| compound | case | theory | remark | result |
|---|---|---|---|---|
| reaction cod* → cyclo[CCH2CH2CHCHCH2CH2CH]* + H* on Al-terminated θ-CuAl2(001) | cod: 1,5-cyclooctadiene | rev-vdW-DF2 | this method missed its lab check | activation barrier from the adsorbed reactant 1.35 eV; energy of the transition state relative to the gas-phase reactant 0.06 eV |
| monoclinic (P21/c) Hf0.5Zr0.5O2 with Gd on 6.25% of the cation sites and compensating vacancies on 1.56% of the O sites | clamped to the polar phase's (001) plane at +3% biaxial strain, in its own lowest orientation, one quasi-random Hf15Zr15Gd2O63 cell | r²SCAN+rVV10 | not checked against measurements | mean static permittivity (at fixed strain) 18.7; static permittivity normal to the film (at fixed strain, with its long axis in the film's plane and its twofold axis in the film's plane) 20.4; mean optical permittivity 4.64; lowest principal static permittivity (at fixed strain) 16.3; middle principal static permittivity (at fixed strain) 19.5; highest principal static permittivity (at fixed strain) 20.4 |
| bare W(110) surface | Cl atom (in Cl3W; bonded to W, and to W of the surface) of reacted WCl5 (split into Cl3W (on W) and 2 × Cl (on W)), 0.88 nm⁻² coverage | r²SCAN ΔSCF on r²SCAN+rVV10 geometries | its lab check passed, but had no case like this; other products may be lower | core-level Cl 2p3/2 binding energy (from the Fermi level, calibrated to one measured line) 199.05 eV |
| CH<sub>3</sub>NHC(ads) on CoSi<sub>2</sub>(111) with Si termination | - | rev-vdW-DF2 | - | net Bader charge on the adsorbate -0.57 e; work function change on adsorption (one adsorbate per 1.12 nm²) -1.14 eV; highest harmonic wavenumber of the adsorbate 3387 cm-1 |